Simulation summary

| Formula | Symmetry | Case | Functional | DOS within ~0.4 eV of E_F [states/eV per atom] |
|---|---|---|---|---|
| Pt3Al | Pm-3m | Si substituting for Al, 1 in 8 | mBEEF | 0.517 |
| Ca2Rh3Pt | R-3m | Ba at the Ca position, sublattice concentration 1/8 | SCAN | 0.790 |